compound, symmetry, theory, result
NiAuO2, R-3m, r2SCAN+U, "unsigned on-site spin magnetic moment (Ni, w/ SOC) 1.43 μ_B; spin contribution to the total magnetic moment with SOC 1.27 μB per formula unit"
Mn2 Mo1 N1 Pt1, P4/mmm, r²SCAN, "unsigned on-site spin magnetic moment (Mn, w/ SOC) 3.20 μ_B; spin contribution to the total magnetic moment with SOC 0.00 μB per formula unit"
Ag2 Mn1 S4 Sb1, Pmn21, r²SCAN, "unsigned on-site spin magnetic moment (Mn, w/ SOC) 3.92 μ_B; spin contribution to the total magnetic moment with SOC 4.00 μB per formula unit"
F6 Gd1 Hg1 Na1, P3, r²SCAN, "unsigned on-site spin magnetic moment (Gd, w/ SOC) 6.86 μ_B; spin contribution to the total magnetic moment with SOC 6.97 μB per formula unit"
Au1 Cu1 Ni1, C2/m, r²SCAN, "unsigned on-site spin magnetic moment (Ni, w/ SOC) 0.49 μ_B"
Ni6Ir2Si, C2/m, r²SCAN, "unsigned on-site spin magnetic moment (Ni, w/ SOC) 0.63 μ_B; unsigned on-site spin magnetic moment (Ir, w/ SOC) 0.29 μ_B; spin contribution to the total magnetic moment with SOC 4.00 μB per formula unit"
Ag2 Eu1 Se4 Sn1, I222, r2SCAN+rVV10, "unsigned on-site spin magnetic moment (Eu, w/ SOC) 6.88 μ_B"
F2 O6 P2 Pu1, C2/m, r2SCAN+rVV10, "unsigned on-site spin magnetic moment (Pu, w/ SOC) 3.39 μ_B; spin contribution to the total magnetic moment with SOC 3.85 μB per formula unit"
F6 Hf1 Pd1, Fm-3m, r²SCAN, "unsigned on-site spin magnetic moment (Pd, w/ SOC) 1.47 μ_B"
EuPdAu4, R3m, r²SCAN, "unsigned on-site spin magnetic moment (Eu, w/ SOC) 6.70 μ_B; spin contribution to the total magnetic moment with SOC 6.81 μB per formula unit"
Cr1 Hf1 Se4 Tl1, P2/m, r2SCAN+rVV10, "unsigned on-site spin magnetic moment (Cr, w/ SOC) 2.92 μ_B"
Hf1 Rh6 Ti5, Immm, r²SCAN, "unsigned on-site spin magnetic moment (Hf, w/ SOC) 0.23 μ_B"